HfZr₂S₂Se₂Te₂ [Cm, #8], (001) in-plane biaxial strain of -1.2%
functional: HSE06+D3(BJ)
theoretical bandgap energy: 0.00 eV

LaTaO4 [I41/amd]
functional: PBEsol0
theoretical bandgap energy: 6.70 eV

Fr3At2IBr3Cl3 [Cm]
functional: DFT (PBEsol)
theoretical bandgap energy: 1.81 eV

AuBiS2 [R-3m], +0.75% biaxial strain in the (0001) plane
functional: DFT (r2SCAN)
theoretical bandgap energy: 0.86 eV

Sn₂Si₂CGe₃ [Cm, #8]
functional: HISS
theoretical bandgap energy: 0.15 eV

TiReSn₂S₈ [C2/m, #12]
functional: r2SCAN+D3(BJ)
theoretical bandgap energy: 0.00 eV

CuAl2-type Ta₂Ni
functional: HISS
theoretical bandgap energy: 0.00 eV
observed: band gap 0 eV (C16, a metal, no gap)

Mo₃In [P4/mmm, #123]
functional: HSE12
theoretical bandgap energy: 0.00 eV

half-Heusler VFeSb, +1% uniaxial deformation along [001]
functional: GW (G0W0 from PBEsol)
theoretical bandgap energy: 0.43 eV

HfTi2S6 [R-3]
functional: DD-r2SCANH
theoretical bandgap energy: 0.97 eV

Pt3Si2 [Cmcm]
functional: WC
theoretical bandgap energy: 0.00 eV

B8 BaO
functional: hybrid DFT (HSE06)
theoretical bandgap energy: 3.77 eV
observed: BaO (Fm-3m): band gap 3.9 eV

MgFe₂O₃ [C2/m, #12], at a pressure of 4.5 GPa
functional: N12
remark: not the ground state
theoretical bandgap energy: 0.00 eV

In3Al2NAs4 [R3m], on the lattice of In3Al2NP4
functional: hybrid DFT (HSE06)
theoretical bandgap energy: 0.00 eV

ordered AlP₀.₆Sb₀.₄ [R3m, #160], (101̄0) in-plane biaxial strain of -4.5%
functional: HISS+SOC
theoretical bandgap energy: 0.24 eV

Co₂AgSn₄ [R3̄m, #166]
functional: r2SCAN-L
theoretical bandgap energy: 0.00 eV

ordered Ga₀.₅Al₁.₅NAs [Cm, #8]
functional: DFT (r2SCAN)
theoretical bandgap energy: 0.00 eV

KBiO₂ [C2/c, #15], (010) in-plane biaxial strain of +1%
functional: hybrid DFT (HSE06)
theoretical bandgap energy: 2.70 eV

AuZnIn [F4̄3m, #216]
functional: DFT (LDA)
theoretical bandgap energy: 0.00 eV

Cd₂MgSe₃ [Imm2, #44]
functional: hybrid DFT (HSE06)
theoretical bandgap energy: 2.14 eV

NbGaBr₆ [R3̄, #148]
functional: hybrid DFT (HSE06)
theoretical bandgap energy: 1.21 eV

ordered Zn₀.₂Cd₀.₈S₀.₄Se₀.₆ [R3m, #160], (0001) in-plane biaxial strain of +2%
functional: DD-r2SCANH
theoretical bandgap energy: 1.96 eV

BaAsSi [P6̄m2, #187]
functional: sX-LDA
theoretical bandgap energy: 0.00 eV

wolframite-type ScTaO₄ [P2/c, #13]
functional: DFT (r2SCAN)
theoretical bandgap energy: 4.66 eV